Computed values

ωB97X-D3(BJ) gives the activated complex through which Ti(CH3)Cl3 and Al(C2H5)3 exchange ligands in the gas phase to form Ti(C2H5)(CH3)Cl2 and Al(C2H5)2Cl (singlet path, step 1 of 2) an abs(ν_imag) of 59 1/cm and a q_Hirshfeld (first reactant fragment) of 0.19 e. HSE06-D3//r2SCAN+rVV10 predicts that Hf(MeCp)2Me(OMe) adsorbed on amorphous SiO2 with 4.1 Si-CH3 per nm² (coverage 0.69 per nm², intact) (remark: not checked against measurements; one small patch, and a learned potential made the glass) has an E_ads (negative for stable adsorption) of -0.96 eV. r2SCAN+rVV10 + harmonic transition-state theory on rescaled rev-vdW-DF2 geometries and vibrations gives outward N diffusion at stepped Rh(211) (the most weakly bound atom of an adsorbed layer of 5.6 N atoms/nm² (4 per cell), with the others left on the surface, from its most stable site up to 2.15 Å deep to that on the surface) (remark: not checked against measurements; the slab may have a lower magnetic state) a log10 of the rate coefficient in 1/s at 200 °C of 10.3, a log10 of the rate coefficient in 1/s at 300 °C of 10.8 and a log10 of the rate coefficient in 1/s at 400 °C of 11.1. r2SCAN + harmonic transition-state theory predicts that P interstitial migration in ruthenium(IV) oxide (RuO2) (P4_2/mnm) (in the fastest direction, within the (001) plane, under 1 bar each of PH3 and H2, as if the solution stayed dilute and no compound formed) (remark: not checked against measurements; run without spin, though r2SCAN would give the crystal moments; one saddle of the network is mostly a move of host atoms, with an assumed prefactor; a lower path may have been missed; beyond the dilute limit, so only a formal value) has a log₁₀ of the permeability Φ (atoms m⁻¹ s⁻¹) at 100 °C of 0.8, a log₁₀ of the permeability Φ (atoms m⁻¹ s⁻¹) at 400 °C of 10.4 and a log₁₀ of the permeability Φ (atoms m⁻¹ s⁻¹) at 800 °C of 14.9. RPBE//r2SCAN+rVV10 predicts that the reaction O-H* + O-Hf(NMe2)3* → (O)2Hf(NMe2)2* + HNMe2 (later ligand exchange; following O-H* + Hf(NMe2)4 → O-Hf(NMe2)3* + HNMe2; the grafted Hf is bonded to two O of the surface) on hydroxylated m-HfO2(-111) with 2.3 terminal and 2.3 bridging OH groups per nm² (1.31 nm² cell) (remark: r2SCAN+rVV10 missed its lab check on barriers; the path ends above the lowest product, and the step's own rise may be far lower) has an energetic span of the reaction path, desorption included (largest rise from any state to a later one) of 1.11 eV. RPBE//rev-vdW-DF2 predicts that H2O(a) → OH(a) + H(a) on Ru(0001) precovered with 2.9 trimethylenemethane/nm² (1.02 nm² cell, tmm: trimethylenemethane) (remark: not checked against measurements) has a reaction energy relative to isolated adsorbed species, without coadsorbate interactions of 0.30 eV. DD-r2SCAN gives a N atom occupying an O lattice site in cassiterite (tin dioxide) (net spin 2 μB at charge +1 and 1 μB at charge 0) (remark: one charge is never the lowest (negative U)) a mass-weighted lattice relaxation ΔQ between the +1 and 0 charge states of 3.19 amu^½ Å and a maximum ionic displacement between the +1 and 0 charge states of 0.21 Å. r2SCAN meta-GGA predicts that a Zn atom (bonded to 4 O; 3.28 Å from the defect) at an O vacancy holding one H (charge +1; as H on metal; the missing O was bonded to 3 Ga; nearest metals Ga at 1.6 Å, Ga at 2.0 Å, Ga at 3.0 Å, Ga at 3.1 Å and Zn at 3.3 Å) in gallium zinc oxide (amorphous, 5 Ga per 1 Zn) (remark: such values missed their lab check; a learned potential made the glass; includes a lasting rearrangement of the glass; the sign means little, as η is near 1) has a ⁶⁷Zn NQCC (C_Q) of 33.6 MHz and a η (EFG) of 0.97. HISS gives an unsaturated bond on Si coordinated by two Si atoms and one O atom close to where the HfO2/SiO2 film meets the Si(001) surface (model 2) (0.5 Å into the Si from interface 1, the upper (001) face of Si against SiO2, total charge 0, reaction: Si• + NH3 → Si-NH2 + H) (remark: one path at one site in one model; the bonds that change differ from those named; the released atom ends up bonded, not free; not checked against measurements) an activation energy of the reverse reaction of 1.71 eV. DD-r2SCAN predicts that a Te-site vacancy in zinc-blende ZnTe (net spin 1 μB at charge +1 and 0 μB at charge 0) (remark: one charge is never the lowest (negative U)) has a donor level (1+/0) above Ev of 0.70 eV and a donor level (1+/0) below Ec of 1.79 eV. HSE06 ΔSCF on r2SCAN geometries predicts that interstitial Pt in 4H-silicon carbide (4H polytype, charge 0, atom: C with 3 Si at 1.78 to 1.90 Å and 1 Pt at 2.00 Å, 2.0 Å from the defect) (remark: such values missed their lab check) has a carbon 1s core-electron binding energy minus its value at the same site in the defect-free lattice of -0.75 eV and a ΔEB(C 1s) relative to the perfect-crystal C site average of -0.77 eV. RPBE gives Mg diffusion along the Σ11 (113)[1-10] symmetric tilt grain boundary in fcc Al (remark: the same calculation in r2SCAN missed its lab check) a Mg_Al–V_Al pair migration barrier along [1-10] of 0.49 eV and a Mg_Al–V_Al pair migration barrier along [33-2] of 0.84 eV. r2SCAN + T-matrix and Boltzmann transport predicts that a N atom occupying an O lattice site in zincite (zinc oxide) (neutral, 1 unpaired electron, 1e20 defects/cm³, averaged over directions) (remark: this method missed its lab check; leaves out scattering by the defect's spin or reorientation; the change in the bonds probably reaches beyond the atoms calculated) has a κ_lat at 300 K with boundary scattering (L = 20 nm) of 10.4 W/mK, a κ_lat at 300 K with boundary scattering (L = 100 nm) of 20.1 W/mK and a κ_lat at 300 K with boundary scattering (L = 1000 nm) of 31.9 W/mK. r2SCAN ΔSCF on r2SCAN+rVV10 geometries predicts that a Cl atom (bonded to Si, and to Ti of the surface; accepting an H bond from O; one of 2 alike) of intact adsorbed Si(nPr)Cl3 on hydroxylated anatase TiO2(001) surface (4.7 terminal OH/nm²) (coverage 0.78 per nm²) (remark: not checked against measurements; the real surface's full reconstruction is left out) has a core-level Cl 2p3/2 binding-energy shift relative to Cl bonded to Si in gaseous Si(nPr)Cl3 of -1.71 eV, an initial-state part of the Cl 2p3/2 shift (relative to Cl bonded to Si in gaseous Si(nPr)Cl3) of -0.01 eV and a final-state (screening) part of the Cl 2p3/2 shift (relative to Cl bonded to Si in gaseous Si(nPr)Cl3) of -1.70 eV. LAK on r2SCAN geometries predicts that GaSb (F-43m) with Cd on 3.12% of the Ga sites (5.5×10²⁰ cm⁻³) (periodic array of neutral dopants, at the undoped r2SCAN+rVV10 lattice, no spin-orbit coupling) (remark: not checked against measurements) has a Fermi level depth below the valence band maximum (undoped host, rigid-band approximation, same hole concentration) of 0.255 eV and a rigid-band DOS at EF of the host at the same p-type carrier concentration of 3.4e+21 per eV per cm³. HSE06 at r2SCAN's lattice predicts that a pair made of a Si atom occupying an In lattice site and a Si atom occupying an In lattice site in bixbyite indium(III) oxide (charge +2, C1 symmetry) (remark: further local modes may be missing) has an average distance to 4 neighbouring O atoms from the defect Si whose closest O is further away of 1.685 Å and an average Si–O bond length (4 bonds) for the defect Si atom closer to its nearest O of 1.681 Å.